[MACE-MPA-0 (machine-learned potential)] cubic RuTlK2F6 (space group Fm-3m, cubic): atomic volume = 19.5 Å^3/atom
[GFN1-xTB (tight binding)] monoclinic MoNbS3 (space group P2_1/m, monoclinic): atomic volume = 17.2 Å^3/atom
[rVV10] hexagonal GaInSe2 (space group P6_3mc, hexagonal): atomic volume = 28.2 Å^3/atom
[LDA] ReMoS4, two-dimensional crystal: density of states within about 0.2 eV of the Fermi energy = 0.490 states/eV per atom